DFT results

W<sub>6</sub>Mo (R-3); r2SCAN meta-GGA; lattice constant a: 11.87 Å; c lattice constant: 2.742 Å; theoretical density: 17.85 g cm⁻³; mean nearest-neighbour distance: 2.742 Å; minimum distance from W to its nearest neighbors: 2.742 Å; longest center-to-vertex distance in the W coordination polyhedron: 2.749 Å
cupric sulfide (P4<sub>2</sub>/mmc); DFT (PBE); near-Fermi-level density of states (DOS, window half-width ≈ 0.2 eV): 0.399 states/eV per atom; average Fermi velocity: 6.119 10⁵ m/s
Cs<sub>2</sub>AgAsBr<sub>6</sub> (P4/mmm); PET-MAD-S 1.6 (machine-learned potential); B<sub>0</sub>: 24 GPa
Co<sub>2</sub>PtNi (Cmmm), under uniaxial strain of -1.5% in the [001] direction; PET-OMat-S (machine-learned potential); strain energy E<sub>s</sub>: 2.710 meV atom⁻¹; σ<sub>uniaxial</sub> (tensile > 0): -4.918 GPa